* Na2CuSbO4 in P-6m2, No. 187: SevenNet-0 (machine-learned potential) (remark: without LO-TO splitting) top optical phonon 751 cm⁻¹
* hexagonal close-packed Rh, -1% uniaxial strain along [0001]: GFN1-xTB (tight binding) energy relative to the unstrained cell 0.624 meV/atom, uniaxial stress, positive in tension -1.088 GPa